hexagonal TaMoCo6 (P-6m2), ε_biax = -1.5% in the (0001) plane / revPBE / N(E) within ~0.2 eV of E_F 0.972 states/eV per atom
monoclinic Ga3SbSe3Te3 (Cm) / DFT-r2SCAN (remark: doubtful) / N(E) within ~0.2 eV of E_F 0.028 states/eV per atom
HgGeO3 (R32), at 12 GPa / DFT (LDA) (remark: doubtful) / N(E) within ~0.2 eV of E_F 0.022 states/eV per atom
orthorhombic HfZr2TiN4 (Pmm2), uniaxial [100] strain of -1% / DFT-PBEsol / N(E) within ~0.2 eV of E_F 0.290 states/eV per atom
CoNi4Cu5 (P-6m2), +3% biaxial strain in the (0001) plane / DFT-PBEsol (remark: doubtful) / N(E) within ~0.2 eV of E_F 0.959 states/eV per atom / largest local spin magnetic moment μ_spin 1.661 μ_B / total energy per atom referenced to zero strain 21.97 meV atom⁻¹
trigonal MoSn2S2Se4 (P-3m1), 3 GPa / DFT-PBE (remark: doubtful) / N(E) within ~0.2 eV of E_F 0.195 states/eV per atom
tetragonal ordered GaTe0.5S0.5 (P4/mmm), 1 GPa / revTPSS / N(E) within ~0.2 eV of E_F 0.311 states/eV per atom / average electron speed at the Fermi level 9.541 10⁵ m/s
tetragonal NbRh (P4/mmm) / revPBE / N(E) within ~0.2 eV of E_F 0.861 states/eV per atom / average electron speed at the Fermi level 5.838 10⁵ m/s
cubic Sr2MgOsO6 (Fm-3m), under +6.75% shear between [110] and [001] / DFT-PBE / N(E) within ~0.2 eV of E_F 0.354 states/eV per atom / spin polarisation in the vicinity of the Fermi level 74.97 % / largest local spin magnetic moment μ_spin 1.257 μ_B
tetragonal copper(I) gallium oxide (P4/mmm) / PBE+rVV10L / N(E) within ~0.2 eV of E_F 0.484 states/eV per atom / average electron speed at the Fermi level 4.050 10⁵ m/s
HfZrSi2 (P21/m), +1% biaxial strain in the (001) plane, other dimensions held / DFT-PBE / N(E) within ~0.2 eV of E_F 0.245 states/eV per atom / total energy per atom referenced to zero strain 3.532 meV atom⁻¹ / direction-averaged in-plane stress σ_ip (positive for tension) 3.355 GPa
rhombohedral TiTaCSi (R3m) / DFT-PBEsol / N(E) within ~0.2 eV of E_F 0.570 states/eV per atom / average electron speed at the Fermi level 4.513 10⁵ m/s
NbSeS, freestanding sheet / GFN1-xTB (tight binding) / N(E) within ~0.2 eV of E_F 1.533 states/eV per atom
PdIr (R-3m) / PW91 / N(E) within ~0.2 eV of E_F 1.208 states/eV per atom / average electron speed at the Fermi level 4.117 10⁵ m/s
trigonal Ni2Ge3 (P-3m1) / DFT-r2SCAN (remark: doubtful: it relaxed to a cell whose proportions differ from the given one's by over 8%) / N(E) within ~0.2 eV of E_F 0.495 states/eV per atom
tetragonal ordered Hf0.75Zr0.25N (I4/mmm) / DFT-PBE / N(E) within ~0.2 eV of E_F 0.309 states/eV per atom